formula  symmetry  system  method  result
Hg2 P4 Sr3  C2/m, no. 12  on the lattice of Sr3Zn2P4  PET-MAD-S 1.6 (machine-learned potential)  GH 36.55 GPa; E_VRH 93.52 GPa; Poisson's ratio νH in the Hill approximation 0.279; longitudinal wave speed cL in a polycrystal 4.329 km s⁻¹; transverse elastic wave velocity in the polycrystal 2.396 km s⁻¹; θD from the mean sound velocity 280.1 K
wurtzite zinc polonide  -  -  DFT-r2SCAN  GH 18.95 GPa; E_VRH 49.38 GPa; relative energy vs. the sphalerite-type polymorph 8.72 meV per atom; Poisson's ratio νH in the Hill approximation 0.303; longitudinal wave speed cL in a polycrystal 3.053 km s⁻¹
CaHfCl6  R-3  -  DFT-r2SCAN  GH 13.32 GPa; E_VRH 32.46 GPa; second-order elastic constant C11 34.10 GPa; second-order elastic constant C12 5.12 GPa; second-order elastic constant C13 14.55 GPa
RbLiHgSe2  I-4m2  -  SevenNet-0 (machine-learned potential)  GH 8.14 GPa; E_VRH 21.29 GPa; second-order elastic constant C11 38.86 GPa; second-order elastic constant C12 11.13 GPa; second-order elastic constant C13 10.01 GPa; second-order elastic constant C33 28.06 GPa
Mo1 Ni1 Pt3  C2/c, no. 15  -  PET-OMat-S (machine-learned potential)  GH 94.72 GPa; E_VRH 251.2 GPa; Poisson's ratio νH in the Hill approximation 0.326; longitudinal wave speed cL in a polycrystal 4.668 km s⁻¹; transverse elastic wave velocity in the polycrystal 2.372 km s⁻¹; θD from the mean sound velocity 323.9 K
Mo1 Nb1 Ni1 Pt1  Pmmm, no. 47  -  MACE-MPA-0 (machine-learned potential)  GH 101.2 GPa; E_VRH 267.0 GPa; Poisson's ratio νH in the Hill approximation 0.320; longitudinal wave speed cL in a polycrystal 5.569 km s⁻¹; transverse elastic wave velocity in the polycrystal 2.867 km s⁻¹; θD from the mean sound velocity 388.1 K
Zr2GeC MAX phase  P63/mmc  -  MACE-MPA-0 (machine-learned potential)  GH 85.66 GPa; E_VRH 216.4 GPa; second-order elastic constant C11 262.9 GPa; second-order elastic constant C12 99.14 GPa; second-order elastic constant C13 100.7 GPa; second-order elastic constant C33 244.8 GPa
Al2 Mg1 Ni5  I4/mmm, no. 139  -  PET-OMat-S (machine-learned potential)  GH 51.97 GPa; E_VRH 139.2 GPa; second-order elastic constant C11 237.0 GPa; second-order elastic constant C12 67.96 GPa; second-order elastic constant C13 137.5 GPa; second-order elastic constant C33 149.4 GPa
SrCd4Mg  P4/mmm  -  MACE-MPA-0 (machine-learned potential)  GH 10.18 GPa; E_VRH 27.38 GPa; second-order elastic constant C11 31.79 GPa; second-order elastic constant C12 25.27 GPa; second-order elastic constant C13 27.18 GPa; second-order elastic constant C33 50.64 GPa
Co2BiSbO6  R-3  -  PET-OMat-S (machine-learned potential)  GH 56.99 GPa; E_VRH 148.3 GPa; second-order elastic constant C11 230.5 GPa; second-order elastic constant C12 99.69 GPa; second-order elastic constant C13 75.37 GPa; second-order elastic constant C33 172.4 GPa
Pd1 Pt1 Sb2 Yb2  P-4m2, no. 115  -  DFT-PBEsol  GH 37.16 GPa; E_VRH 98.13 GPa; second-order elastic constant C11 140.1 GPa; second-order elastic constant C12 68.21 GPa; second-order elastic constant C33 143.1 GPa; second-order elastic constant C44 35.96 GPa
FeRh3Al2  P4/mmm  -  PET-OMat-S (machine-learned potential)  GH 89.70 GPa; E_VRH 231.8 GPa; second-order elastic constant C11 276.0 GPa; second-order elastic constant C12 131.8 GPa; second-order elastic constant C13 147.1 GPa; second-order elastic constant C33 267.2 GPa
MnCo6  C2/m  -  MEAM (force field)  GH 78.62 GPa; E_VRH 207.4 GPa; Poisson's ratio νH in the Hill approximation 0.319; longitudinal wave speed cL in a polycrystal 5.829 km s⁻¹; transverse elastic wave velocity in the polycrystal 3.006 km s⁻¹; θD from the mean sound velocity 448.7 K
Ir1 Rh6 Zn1  P4/mmm, no. 123  -  PET-OMAD-S (machine-learned potential)  GH 148.6 GPa; E_VRH 373.1 GPa; second-order elastic constant C11 422.5 GPa; second-order elastic constant C12 177.4 GPa; second-order elastic constant C13 176.6 GPa; second-order elastic constant C33 388.8 GPa
K2ScH5  P4/mmm  on the lattice of K2AlH5  PET-OMat-S (machine-learned potential)  GH 11.54 GPa; E_VRH 30.53 GPa; second-order elastic constant C11 46.36 GPa; second-order elastic constant C12 8.30 GPa; second-order elastic constant C13 17.24 GPa; second-order elastic constant C33 102.4 GPa
Hg1 Mg2 Ti1  P4/mmm, no. 123  -  MACE-MPA-0 (machine-learned potential)  GH 36.72 GPa; E_VRH 93.21 GPa; second-order elastic constant C11 92.37 GPa; second-order elastic constant C12 57.95 GPa; second-order elastic constant C13 51.79 GPa; second-order elastic constant C33 97.61 GPa